Simulation summary

1. SnBiSbTe in R3m: r2SCAN+rVV10 E_f -0.16 eV per atom
2. RuRh₂ intermetallic in R-3m: r2SCAN meta-GGA E_f 0.00 eV per atom